DFT results

reaction Ru(EtCp)(dmpd)* → Ru(EtCp)* + dmpd* on Ru(0001) precovered with 7.5 NH per nm², 1.59 nm² cell, dmpd: 2,4-dimethylpentadienyl by harmonic transition-state theory on RPBE//rev-vdW-DF2 (remark: the layer has a lower arrangement that the search missed; DFT didn't follow the whole path; may be too fast, as any rise to the separated fragments isn't counted) -> base-10 logarithm of the reaction probability per incident gas molecule at 300 °C, if not blocked by the layer -35.9
reaction MoO2(acac)2* → MoO2(acac)* + acac* on Mo(110) precovered with 9.1 NH per nm², 1.75 nm² cell, acac: acetylacetonate by harmonic transition-state theory on r2SCAN+rVV10//rev-vdW-DF2 (remark: the same calculation in rev-vdW-DF2 missed its lab check on clean surfaces' barriers; the layer has a lower arrangement that the search missed; the barrier may be too high, as the path starts above the reactants' lowest state; the layer rearranges into a higher form than its reference, and a lower one may exist; any barrier to entering the layer is left out; only an estimate, as no saddle converged; may be too fast, as any rise to the separated fragments isn't counted) -> base-10 logarithm of the reaction probability per incident gas molecule at 300 °C, if not blocked by the layer 0.0